{"formula": "the reaction CH3NCH2* → CH3NCH* + H* on Al/Co-terminated CoAl(110)", "xc": "harmonic transition-state theory on RPBE//rev-vdW-DF2", "common logarithm of the rate constant of the back reaction in s⁻¹ per site, at 300 °C and unit coverages": 7.1, "log10 γ at 300 °C, γ = reaction probability per gas-surface collision": 0.0}
{"formula": "reaction ring-C6* → chain-C6* on Si-terminated tetragonal MoSi2(112)", "case": "chain-C6: a chain of bare carbon atoms, ring-C6: a ring of bare carbon atoms", "xc": "harmonic transition-state theory on r2SCAN+rVV10//rev-vdW-DF2", "remark": "the same calculation in rev-vdW-DF2 missed its lab check on barriers; the surface itself rearranges", "log10(k_rev/s⁻¹) at 300 °C": -14.7}
{"formula": "reaction Ti(C2H5)Br3* + H* → TiBr3* + C2H6* on Al-terminated Al3Ti(110)", "xc": "harmonic transition-state theory on rev-vdW-DF2", "remark": "this method missed its lab check on barriers; the program warned about an electronic state", "common logarithm of the rate constant of the back reaction in s⁻¹ per site, at 300 °C and unit coverages": 1.5}
{"formula": "reaction H2* → 2 H* on Mo(110) precovered with 2.3 PhEt per nm²", "case": "1.75 nm² cell, PhEt: ethylbenzene", "xc": "harmonic transition-state theory on r2SCAN+rVV10//rev-vdW-DF2", "remark": "the same calculation in rev-vdW-DF2 missed its lab check on clean surfaces' barriers", "common logarithm of the rate constant of the back reaction in s⁻¹ per site, at 300 °C and unit coverages": 3.8, "base-10 logarithm of the reaction probability per incident gas molecule at 300 °C, if not blocked by the layer": 0.0}